Computed values

r²SCAN predicts that a Zn atom (neighbours O at 1.88, 1.92, 1.98 and 2.18 Å; nearest metal In at 3.00 Å; 1.92 Å from the defect) at an O vacancy (charge +1; the missing O was bonded to 1 In and 3 Zn; nearest metals Zn at 1.9 Å, Zn at 2.0 Å, In at 2.2 Å, Zn at 2.4 Å and Ga at 3.4 Å) in amorphous InGaZnO4 (remark: a learned potential made the glass; it may ionize in a larger cell; this form is never the stable one in HSE06) has a l = 0 component of the spin population in the atom's PAW augmentation sphere of 0.007 electrons, a p-electron spin moment of the atom within its PAW sphere of 0.005 electrons and a d-orbital spin population in the atom's PAW sphere of 0.003 electrons.